With hybrid DFT (HSE06), we obtain for the K2NiF4-type ZrBa₂O₄ (100) surface (film 8.3 angstroms in thickness) a mean NN distance of 2.216 Å, a separation of the film's two opposite outermost atomic planes of 6.612 Å and a minimum distance between any two atoms of 1.982 Å.